DFT results

We ran HSE06 on the Au interstitial (Au_i) in monoclinic HfO2 in P21/c (ground-state configuration in each charge state) (remark: not checked against measurements) and found that its transition level above valence band (+3/+1) is 2.13 eV, its pressure coefficient of the transition level's height above the valence band (+3/+1) is -9 meV/GPa and its pressure coefficient of the transition level's depth below the conduction band (+3/+1) is 9 meV/GPa. When Rh(211) with adsorbed Rh(CH2CHCHCH2) is calculated with rev-vdW-DF2, the shortest bond from adsorbate Rh to surface Rh is 2.56 Å, the shortest bond from adsorbate C to surface Rh is 2.09 Å, the longest Rh-C bond length within the adsorbate is 2.20 Å and the longest C-C bond length within the adsorbate is 1.46 Å. We ran HSE06 ΔSCF on r2SCAN geometries on P on C's site next to interstitial F in 4H-SiC in P63mc (4H polytype, charge 0, on the C site with 4 Si at 1.88 to 1.90 Å, atom: P with 4 Si at 2.10 to 2.18 Å and 1 F at 2.25 Å, part of the defect) (remark: such values missed their lab check, which had only other elements) and found that its core-level P 2p binding-energy shift (relative to P on Si's site at charge +1) is -3.60 eV. When the cleavage of the Si-N bond in SiH3-NHSiH3 (a model cluster for hydrogen-rich silicon nitride or polysilazane) by aqueous HF (3 additional explicit water molecules, 1 M etchant, associative mechanism) is calculated with ωB97M-V/C-PCM//B3LYP-D4 (remark: this method missed its lab check; ωB97M-V's Si-N barriers are far below those from measured etch rates), the Gibbs energy barrier at 25 °C (largest rise from the reactants or any minimum reached first) is 65.6 kJ/mol and the log10 of the Eyring rate per bond in s⁻¹ (25 °C, 1 mol/L of etchant) is 1.3. We ran r2SCAN ΔSCF on r2SCAN+rVV10 geometries on a Cl atom (bonded to In; one of 3 alike) of intact adsorbed InCl3 on H–Si(100)(2×1) with one Si–H bond per dimer atom (at a coverage of 0.85/nm²) (remark: not checked against measurements; at best metastable, as a reacted form is lower) and found that its core-level Cl 2p3/2 binding-energy shift (relative to Cl bonded to In in gaseous InCl3) is -2.37 eV, its initial-state part of the Cl 2p3/2 shift (relative to Cl bonded to In in gaseous InCl3) is -0.78 eV and its final-state (screening) part of the Cl 2p3/2 shift (relative to Cl bonded to In in gaseous InCl3) is -1.59 eV. We ran ωB97M-V//r2SCAN+rVV10 on the reaction HfI4 → HfI3* + I* on non-crystalline Ta2O5 with 4.7 surface OH groups per square nanometer (1.27 nm² surface unit cell) (remark: r2SCAN+rVV10 missed its lab check on barriers; a lower path may exist; includes a surface proton's move; one patch of a glass that a learned potential made; the saddle covers only part of the step; the slab has a lower form) and found that its activation barrier (from the adsorbed state) is 0.77 eV. When trichloro(cyclopentadienyl)hafnium adsorbed on Cu2O(100) with 5.6 bridging OH per nm² (a model of copper's native oxide) (1.43 nm² cell, gas at 10 Pa) is calculated with transition-state theory on optB88-vdW//r2SCAN+rVV10 (remark: not checked against measurements; includes a rearrangement of the surface), the log10 of the equilibrium fractional coverage by the intact molecule, ignoring reactions (250 °C) is -3.2. When Pt replacing Si (PtSi) in beta-Si3N4 in P63/m (M_tot = 1 μ_B at q = +1, M_tot = 0 μ_B at q = 0) is calculated with HISS (remark: such barriers missed their lab check, and real ones can be far lower), the classical capture barrier from the configuration-coordinate curves (hole capture at charge 0) is 0.10 eV and the Marcus capture barrier (hole capture at charge 0) is 0.08 eV. When an O atom (bonded to 4 Zn; 3.62 Å from the defect) at interstitial H (charge -1; as H on metal; nearest metals Zn at 1.6 Å, Zn at 1.7 Å, Zn at 2.9 Å, Ga at 3.0 Å and Zn at 3.2 Å) in non-crystalline Ga-Zn oxide of metal composition Ga:Zn = 1:2 is calculated with r²SCAN (remark: such values missed their lab check; a learned potential made the glass; usually not the lowest form at this charge), the quadrupole coupling C_Q of ¹⁷O is 1.47 MHz and the field-gradient asymmetry η is 0.66. We ran vdW-DF2 on GaEt3 adsorbed on Ru(0001), with a quarter layer of O in hcp hollows (2×2) (coverage 0.99 per nm², reacted: split into GaC4H10 (on Ru) and C2H5 (on Ru), 1 Ga-C bond opened) (remark: not checked against measurements; other products may be lower) and found that its reactive adsorption energy from the gas (negative if exothermic) is -1.37 eV. We ran r2SCAN+rVV10//rev-vdW-DF2 on the reaction C2* → 2 C* on Sc/Si-terminated ScSi(010) (axes c < a < b) (remark: not checked against measurements) and found that its reaction energy (each species adsorbed separately) is 1.40 eV. When one Ar atom in hydrogen-free a-SiOC containing 9 at.% carbon (Si42C10O64 cell) (at rest in the lowest-energy site of one cell, centered 3.33 Å from the nearest atom of the pristine glass, shortest contact Ar–O 3.33 Å) is calculated with r2SCAN+rVV10 (remark: the glass is a bond-switching model), the Bader charge of Ar is 0.00 e, the largest displacement of an atom of the glass is 0.01 Å and the strain energy of the glass is 0.00 eV. When Sr3Ti2O7 in the Ruddlesden-Popper structure with 2 substitutional Zr on the Ti sublattice per 2-formula-unit cell (lowest arrangement found, stress-free, space group P21/m, the ideal Ruddlesden-Popper cell's axes a ≤ b) is calculated with r2SCAN+rVV10 (remark: this method missed its lab check; functionals disagree on whether it's polar; its symmetry isn't settled), the soft-mode frequency along a is 103 cm-1, the soft-mode frequency along b is 103 cm-1, the soft-mode frequency along c is 185 cm-1, the soft-mode share of the ionic permittivity along a is 0.35, the soft-mode share of the ionic permittivity along b is 0.35 and the soft-mode share of the ionic permittivity along c is 0.18. We ran LAK on r2SCAN geometries on an O atom (bonded to 3 In and 1 Zn; 3.40 Å from the defect) at an O vacancy (charge +2; the missing O was bonded to 1 In, 1 Ga and 2 Zn; nearest metals Zn at 2.3 Å, Zn at 2.3 Å, Ga at 2.9 Å, Ga at 3.2 Å and In at 3.7 Å) in amorphous 4:2:3 indium-gallium-zinc oxide (remark: such values missed their lab check; a learned potential made the glass; includes a lasting rearrangement of the glass; the sign means little, as η is near 1) and found that its quadrupole coupling C_Q of ¹⁷O is 2.43 MHz. We ran r²SCAN on Sn at the Σ7 (321)[-111] symmetric tilt grain boundary in bcc Mo (solute replacing Mo at 2.0 Å from the GB plane, coverage of 1 atom per 0.93 nm²) (remark: this method missed its lab check) and found that its segregation energy from a substitutional site in bulk Mo (negative if bound) is -0.27 eV. When an O atom (bonded to 3 In and 1 Zn at 2.04 to 2.31 Å) in low-density amorphous structure of InGaZnO4 at 4.75 grams per cubic centimetre (pristine structure from quench run 7) is calculated with LAK on r2SCAN geometries (remark: such values missed their lab check; a learned potential made the glass), the quadrupole coupling C_Q of ¹⁷O is 4.13 MHz. When a single water molecule incorporated molecularly or as two hydroxyl groups in amorphous indium gallium zinc oxide (In:Ga:Zn = 3:1:1) (charge 0, as two hydroxyls, with O bonded to In at 2.20 Å, In at 2.21 Å, In at 2.42 Å, and O bonded to Ga at 1.88 Å, In at 2.16 Å) is calculated with r²SCAN (remark: a learned potential made the glass), the highest harmonic wavenumber of the defect's atoms, with the host held is 3658 cm-1 and the mean Bader charge of that O is -1.28 e. When an O atom (bonded to 1 Ga and 2 Zn; 2.77 Å from the defect) at an O vacancy holding one H (charge +1; as H on metal; the missing O was bonded to 2 In and 2 Zn; nearest metals Zn at 1.9 Å, In at 2.1 Å, In at 2.9 Å, Zn at 3.1 Å and Ga at 3.1 Å) in amorphous 3:1:2 indium-gallium-zinc oxide is calculated with LAK on r2SCAN geometries (remark: such values missed their lab check; a learned potential made the glass), the quadrupole coupling C_Q of ¹⁷O is -4.35 MHz. When the dissociation of SiH2N(C(CH3)(NCH3))(CH3)* into SiHN(C(CH3)(NCH3))(CH3)* and H* on the Si-terminated (011) surface of MnP-type RhSi (axes b < a < c) is calculated with rev-vdW-DF2 (remark: not checked against measurements), the reaction energy (each species adsorbed separately) is -0.17 eV. We ran rev-vdW-DF2//r2SCAN+rVV10 on the reaction MoO2Cl2 → MoO2Cl* + Cl* at a full inhibitor layer of pyridine (bound by pyridine → C5H4N* + ½ H2; 4.5 per nm²) on clean (100)-oriented TiN surface (1.78 nm² surface unit cell) (remark: not checked against measurements) and found that its reaction energy (from the separated reactants to the adsorbed products) is -1.21 eV. When the Cu-S complex (substitutional Cu and off-center substitutional S on two Al sites) in Al in Fm-3m (108-site supercell, pair separation 4.10 Å, lattice-site separation 4.88 Å, 2 common host neighbors, S coordinated by 3 Al) is calculated with PBEsol on rescaled r2SCAN geometries (remark: the same calculation in r2SCAN missed its lab check on indium's pairs in Cu and Ag; takes r2SCAN's k-mesh correction, which is too large for this functional; may include binding to the vacancy beside S; may not be converged with the k-mesh), the binding energy (positive if they attract) is 0.053 eV. We ran r2SCAN on HSE06 geometries on P replacing Si complexed with As replacing Si (PSi–AsSi) in quartz (SiO2) in P3221 (charge +1, spin 1/2, about C1 symmetry, nucleus: O with 1 Si at 1.65 Å and 1 As at 1.78 Å, 1.78 Å from the atom with the most spin) (remark: this charge is never the stable one) and found that its quadrupole coupling eQVzz/h of ¹⁷O is -6.21 MHz and its net spin on the atom (in its Voronoi cell) is 0.235 electrons. When the reaction CH2NH2* → CH2NH* + H* on Si-terminated HfSi(210) (axes b < c < a) is calculated with harmonic transition-state theory on optB88-vdW//rev-vdW-DF2 (remark: the same calculation in rev-vdW-DF2 missed its lab check on barriers), the log10 of the forward rate constant in s⁻¹ (200 °C) is 3.2, the log10 of the forward rate constant in s⁻¹ (300 °C) is 4.9, the log10 of the forward rate constant in s⁻¹ (400 °C) is 6.0 and the log10 of the backward rate constant in s⁻¹ (300 °C, per site at unit coverages) is 2.4. When gaseous MgCl(OEt) (name: chloro(ethoxo)magnesium) is calculated with binary-encounter-Bethe (BEB) theory on Hartree-Fock orbitals with an ωB97M-V threshold (remark: not checked against measurements), the electron-impact ionization rate coefficient (Maxwellian electrons, kT = 2 eV) is 3.2e-16 m³/s, the electron-impact ionization rate coefficient (Maxwellian electrons, kT = 3 eV) is 2.7e-15 m³/s, the electron-impact ionization rate coefficient (Maxwellian electrons, kT = 5 eV) is 1.8e-14 m³/s and the electron-impact ionization rate coefficient (Maxwellian electrons, kT = 10 eV) is 9.1e-14 m³/s. When one Xe atom in porous OSG low-k dielectric (SiCOH) with Si:CH3 = 3:2 (represented by Si27C18O45H54) (at the limiting aperture of a single model cell, centered 2.39 Å from the closest atom of the undeformed glass, with a nearest contact of 3.01 Å from diffusant Xe to network H) is calculated with r2SCAN on r2SCAN+rVV10 geometries (remark: not checked against measurements; the glass is a bond-switching model; the gas only turns or shifts at the saddle; one of the path's saddles is unconfirmed, so the barrier may be too low; the top is approximate, as no saddle converged), the barrier to permeation (highest point of the easiest path through the glass, relative to the free gas) is 0.17 eV and the barrier to diffusion (highest point of the easiest path through the glass, relative to the lowest site) is 0.21 eV. When the gas-phase reaction AlCl2(NEtMe) → AlCl2(NHMe) + C2H4 is calculated with transition-state theory on ωB97M(2)//PBE0-D3(BJ) (remark: not checked against measurements), the log10 of the high-pressure rate constant in s⁻¹ (200 °C) is -22.0, the log10 of the high-pressure rate constant in s⁻¹ (300 °C) is -15.8 and the log10 of the high-pressure rate constant in s⁻¹ (400 °C) is -11.5. When polar orthorhombic (Pca21) HfO2 with Mg on 3.12% of the cation sites and compensating vacancies on 1.56% of the O sites ((001) layer strained biaxially by -3%, random alloy modelled by a single Hf31MgO63 SQS, no domain walls, long axis as 1 and polarization direction as 3, fluorite taken as the nonpolar reference) is calculated with r2SCAN+rVV10 (remark: not checked against measurements), the piezoelectric constant d33,f of a clamped film (along its normal) is -0.65 pm/V. We ran harmonic transition-state theory on RPBE//rev-vdW-DF2 on the reaction Mo(N(CH3)2)2* → Mo(N(CH3)2)* + N(CH3)2* on Mo/N-terminated β-Mo2N(001) (remark: the saddle has no imaginary mode on a rigid slab; an earlier saddle may be higher) and found that its log10 of the forward rate constant in s⁻¹ (200 °C) is -0.5, its log10 of the forward rate constant in s⁻¹ (300 °C) is 1.9, its log10 of the forward rate constant in s⁻¹ (400 °C) is 3.5 and its log10 of the backward rate constant in s⁻¹ (300 °C, per site at unit coverages) is 9.3. When polar orthorhombic (Pca21) HfO2 with Co on 9.38% of the cation sites and compensating vacancies on 4.69% of the O sites (zero stress, single Hf29Co3O61 SQS, single domain, axis 1 ∥ long axis, axis 3 ∥ P (fluorite reference)) is calculated with r2SCAN+rVV10 (remark: not checked against measurements), the piezoelectric constant e33 is -0.98 C/m², the piezoelectric constant e31 is -0.31 C/m², the piezoelectric constant e32 is -1.01 C/m², the piezoelectric constant e15 is 0.15 C/m² and the piezoelectric constant e24 is 0.83 C/m². When the gas-phase reaction Rh(allyl)(chd) → Rh(allyl) + chd (chd: 1,3-cyclohexadiene) is calculated with PBE0-D3(BJ), the shortest Rh-C distance to the leaving ligand in the reactant is 2.102 Å, the longest Rh-C distance to the leaving ligand in the reactant is 2.172 Å, the total Wiberg-Mayer bond order to the leaving ligand is 1.63, the Bader charge on the leaving ligand in the reactant is -0.12 e and the electronic dissociation energy to unrelaxed fragments is 383 kJ/mol. We ran PBE0-D3(BJ)//ωB97X-D3(BJ) on the gas-phase dissociative electron attachment e⁻ + BH(OEt) → BH⁻ + OEt (remark: not checked against measurements; a structure keeps a stray imaginary mode) and found that its thermochemical threshold energy at 0 K is 4.87 eV. When an O atom (bonded to 3 Hf at 1.97 to 2.26 Å; 5.7 Å into the amorphous HfO2 from the interface) in a stack of bilayer of a-HfO2 on top of a-InGaZnO4 is calculated with PBEsol ΔSCF on HSE06 geometries (remark: atoms' shifts narrowly missed their lab check; one small model of the interface; the band offset between the layers probably has the wrong sign), the core-level O 1s binding-energy shift (relative to the mean line inside the amorphous InGaZnO4) is -0.92 eV, the initial-state part of the O 1s shift (relative to the mean line inside the amorphous InGaZnO4) is -1.00 eV and the final-state (screening) part of the O 1s shift (relative to the mean line inside the amorphous InGaZnO4) is 0.08 eV.